DFT results

With r2SCAN, we obtain for a neutral Se interstitial in Zn8SSe7 [P1] (32-atom cell) a largest shift of a host atom of 1.225 Å. Calculations on a neutral Yb antisite on the Hg site (Yb_Hg) in YbHg [No. 221] (32-atom supercell) with r2SCAN (remark: doubtful: the average over energy may be far from the value at the Fermi level itself, and can even change the other way) yield a density of states within about 0.4 eV of the Fermi level of 4.955 states/eV per atom. Calculations on YFeB [No. 129] with PBEsol+DMFT yield a largest lasting moment of a d shell in the paramagnet of 0.446 μB, a largest instantaneous moment of a d shell of 1.766 μB and a mass enhancement of the quasiparticles of 1.334. Calculations on Co7NiB8 [No. 6] with r2SCAN (remark: doubtful: the average over energy may be far from the value at the Fermi level itself, and can even change the other way) yield a density of states within about 0.4 eV of the Fermi level of 0.303 states/eV per atom.